Calculated properties

Hf6O (R-3) by r2SCAN -> calculated density 13.28 g/cc, energy above the lowest-energy combination of other phases -23 meV/atom, energy of cohesion 6.73 eV/atom, DOS at E_F 0.26 per eV per atom
Ca2FeCr2TiO8 (Pmn2_1) by r2SCAN -> calculated density 4.71 g/cc, energy above the lowest-energy combination of other phases 67 meV/atom, energy of cohesion 5.82 eV/atom, DOS at E_F 0.09 per eV per atom
Sc2HfCo4Ge2Si2 (Immm) by r2SCAN -> calculated density 7.45 g/cc, energy above the lowest-energy combination of other phases 40 meV/atom, energy of cohesion 5.23 eV/atom, DOS at E_F 0.54 per eV per atom
CaIn2S4 (Cccm) by r2SCAN -> calculated density 3.86 g/cc, energy above the lowest-energy combination of other phases 41 meV/atom, energy of cohesion 3.88 eV/atom; vs experiment: CaIn2S4 (spinel, Fd-3m): density = 4.1 g/cm³
Y3Ru2ZnN (Fd-3m) by r2SCAN -> calculated density 7.25 g/cc, energy above the lowest-energy combination of other phases 98 meV/atom, energy of cohesion 5.18 eV/atom, DOS at E_F 0.28 per eV per atom
ordered CaSe0.5S0.5 (P6_3/mmc) by r2SCAN -> calculated density 3.21 g/cc, energy above the lowest-energy combination of other phases 41 meV/atom, energy of cohesion 4.77 eV/atom
ScMg4Rh4Ga (R-3m) by r2SCAN -> calculated density 6.68 g/cc, energy of cohesion 4.12 eV/atom, DOS at E_F 0.545 per eV per atom
Fe10Pd17Al3 (Cmm2) by r2SCAN -> calculated density 9.70 g/cc, energy above the lowest-energy combination of other phases 36 meV/atom, energy of cohesion 4.54 eV/atom, DOS at E_F 0.53 per eV per atom
2H-molybdenum diselenide (P6_3/mmc) by r2SCAN+rVV10 -> calculated density 6.79 g/cc, energy above the lowest-energy combination of other phases -240 meV/atom, energy of cohesion 4.54 eV/atom; vs experiment: density = 6.9 g/cm³, cohesive energy = 4.55 eV per atom (heats of formation)
Sr2As7I (P2_13) by r2SCAN -> calculated density 4.88 g/cc, energy above the lowest-energy combination of other phases -6 meV/atom, energy of cohesion 3.23 eV/atom
K3TlLa4Se8 (R-3m) by r2SCAN+rVV10 -> calculated density 4.93 g/cc, energy above the lowest-energy combination of other phases 0 meV/atom, energy of cohesion 4.71 eV/atom
NaCr4Tc(CO)20(C2HNF2)3(CN)F2 (P1) by r2SCAN+rVV10 -> calculated density 2.11 g/cc, energy above the lowest-energy combination of other phases 514 meV/atom, energy of cohesion 5.47 eV/atom